Calculated properties

- Pd5Ge2Si3 (C2/m), under 6 GPa pressure: DFT-PBEsol longest Pd bond length in the first coordination shell 2.897 angstrom, relative volume change -3.910 %
- Fe2PtPd3Ni2 (Amm2), +3.6% axial strain in the [010] direction: DFT-PBEsol longest Pd bond length in the first coordination shell 2.807 angstrom, mean transverse strain ε_trans -1.279 %
- PdNiGe2 (Pmn21), +2.4% biaxial strain in the (001) plane: DFT-PBE longest Pd bond length in the first coordination shell 3.024 angstrom, strain perpendicular to the (001) plane -2.765 %
- Ti3PdSi4 (Pm), (001) biaxial strain, ε = -1%: DFT-r2SCAN longest Pd bond length in the first coordination shell 2.941 angstrom, strain perpendicular to the (001) plane 1.632 %
- Co2Pt3PdSi3 (Amm2), +0.75% axial strain in the [100] direction: DFT-PBEsol longest Pd bond length in the first coordination shell 2.377 angstrom, mean transverse strain ε_trans -0.300 %
- PtPdSi2 (Pmn2_1), (010) biaxial strain, ε = -1%: DFT-r2SCAN longest Pd bond length in the first coordination shell 2.909 angstrom, strain perpendicular to the (010) plane 1.014 %
- PdAg5Sn2 (Pmm2), (100) biaxial strain, ε = +2%: DFT-PBE longest Pd bond length in the first coordination shell 3.094 angstrom, strain perpendicular to the (100) plane -1.738 %
- PdNiZn2 (Pmmm): DFT-PBE longest Pd bond length in the first coordination shell 2.829 angstrom
- Pd3IrPt2Ge3 (Pm), (010) biaxial strain, ε = +1.5%: DFT-r2SCAN longest Pd bond length in the first coordination shell 3.145 angstrom, strain perpendicular to the (010) plane -2.325 %
- PdBrCl (Cc), -2% axial strain in the [100] direction: rev-vdW-DF2 longest Pd bond length in the first coordination shell 2.440 angstrom, mean transverse strain ε_trans 0.479 %
- Co2PtPd (Pmmm), (001) biaxial strain, ε = -0.75%: DFT-PBEsol longest Pd bond length in the first coordination shell 2.654 angstrom, strain perpendicular to the (001) plane 0.518 %
- PdNiSi2 (Pmm2), -0.75% axial strain in the [001] direction: DFT-PBEsol longest Pd bond length in the first coordination shell 2.834 angstrom, mean transverse strain ε_trans 0.270 %
- FePtPdNi (Pmmm), +2% axial strain in the [001] direction: DFT-PBE longest Pd bond length in the first coordination shell 2.747 angstrom, mean transverse strain ε_trans -0.679 %
- PdCuAuSn (Pmm2), (100) biaxial strain, ε = -3.6%: DFT-r2SCAN longest Pd bond length in the first coordination shell 2.909 angstrom, strain perpendicular to the (100) plane 4.573 %
- Ag2PdO2 (Immm): DFT-PBE longest Pd bond length in the first coordination shell 2.061 angstrom
- TiPdSi2 (P21/m), +1.2% biaxial strain in the (100) plane: DFT-PBEsol longest Pd bond length in the first coordination shell 2.714 angstrom, strain perpendicular to the (100) plane -1.339 %
- Pt3PdSi4 (Pm), (010) biaxial strain, ε = -2%: DFT-PBEsol longest Pd bond length in the first coordination shell 2.869 angstrom, strain perpendicular to the (010) plane 2.555 %
- Pt2PdNiSi4 (Pm), (001) biaxial strain, ε = -0.75%: DFT-PBEsol longest Pd bond length in the first coordination shell 2.870 angstrom, strain perpendicular to the (001) plane 0.777 %
- HfZrPdPtSi2 (Pmc2_1), (010) biaxial strain, ε = +1.6%: DFT-PBEsol longest Pd bond length in the first coordination shell 3.095 angstrom, strain perpendicular to the (010) plane -1.089 %
- PdSeS (Pca2_1), (001) biaxial strain, ε = -1.5%: rVV10 longest Pd bond length in the first coordination shell 2.507 angstrom, strain perpendicular to the (001) plane 0.682 %
- Co4Pd3Ni (Amm2): DFT-PBEsol longest Pd bond length in the first coordination shell 2.733 angstrom
- PtPdGe2 (Pmn2_1), +1% axial strain in the [100] direction: DFT-PBE longest Pd bond length in the first coordination shell 3.028 angstrom, mean transverse strain ε_trans -0.367 %
- PdPt3SiGe3 (Pm), (010) biaxial strain, ε = -0.8%: DFT-PBEsol longest Pd bond length in the first coordination shell 2.991 angstrom, strain perpendicular to the (010) plane 1.023 %
- CoPdSbAs (Pmm2), (001) biaxial strain, ε = +2.4%: DFT-r2SCAN longest Pd bond length in the first coordination shell 2.815 angstrom, strain perpendicular to the (001) plane -2.779 %
- PdNiGeSi (Pmm2), at 3 GPa: DFT-PBE longest Pd bond length in the first coordination shell 2.837 angstrom, relative volume change -2.069 %
- PtPdNi2Si4 (Pm), +0.75% uniaxial strain along [010]: DFT-PBE longest Pd bond length in the first coordination shell 2.824 angstrom, mean transverse strain ε_trans -0.279 %
- TiPd4AlI2 (Imm2), (001) biaxial strain, ε = -1.2%: PBE+D3(BJ) longest Pd bond length in the first coordination shell 2.918 angstrom, strain perpendicular to the (001) plane 1.792 %
- LiAg3Pd2H4 (Amm2): DFT-r2SCAN longest Pd bond length in the first coordination shell 1.702 angstrom
- Fe4Pt3Pd (Cmmm), (010) biaxial strain, ε = -0.5%: DFT-PBE longest Pd bond length in the first coordination shell 2.725 angstrom, strain perpendicular to the (010) plane 0.330 %
- PdAu3 (C2/m), (100) biaxial strain, ε = +2.4%: DFT-PBE longest Pd bond length in the first coordination shell 3.037 angstrom, strain perpendicular to the (100) plane -2.696 %
- PdCdSi (Fmmm): DFT-PBEsol longest Pd bond length in the first coordination shell 2.749 angstrom
- Fe2CoPd3Ni2 (Pmmm), +3% biaxial strain in the (100) plane: DFT (LDA) longest Pd bond length in the first coordination shell 2.698 angstrom, strain perpendicular to the (100) plane -3.775 %